Computed values

According to r2SCAN+rVV10, the (111) surface of Cu4TiTe4 (P-43m) has a surface energy of 0.53 J/m^2.
At the r2SCAN level, the (011̄5) surface plane of rhombohedral Hf₃YN₄ (R3̄m, no. 166) shows a surface energy of 1.86 J/m^2.
According to r2SCAN, the (112̄3) surface plane of benitoite-type BaSi₄O₉ (remark: perhaps lowered by a distortion) has a surface energy of 1.43 J/m^2.
At the r2SCAN level, the (511) surface of Ca3Bi4 (Fdd2) shows a surface energy of 0.51 J/m^2.
According to r2SCAN+rVV10, the (012) surface of Hf2Sn (Pnma) has a surface energy of 1.90 J/m^2.
According to r2SCAN+rVV10, the (201̄) surface plane of monoclinic C₈N₂F₄ (C2, no. 5) has a surface energy of 0.09 J/m^2.
At the r2SCAN+rVV10 level, the (101) surface plane of tetragonal In₂Se₂S (I4₁md, no. 109) shows a surface energy of 0.50 J/m^2.
According to r2SCAN, the (101̄0) surface plane of hexagonal Pb₃ZnLa₅ (P6₃/mcm, no. 193) has a surface energy of 0.78 J/m^2.
At the r2SCAN level, the (130) surface plane of orthorhombic Sn₂Y (Cmcm, no. 63) shows a surface energy of 0.89 J/m^2.
According to PBEsol, the (101̄2) surface plane of hexagonal GaHfCu₂ (P6₃/mmc, no. 194) has a surface energy of 2.08 J/m^2.
At the r2SCAN level, the (310) surface plane of tetragonal MoTi₄N₄ (I4/m, no. 87) shows a surface energy of 1.78 J/m^2.
According to r2SCAN+rVV10, the (111) surface plane of monoclinic ZnTeO₄ (P2₁/c, no. 14) has a surface energy of 1.38 J/m^2.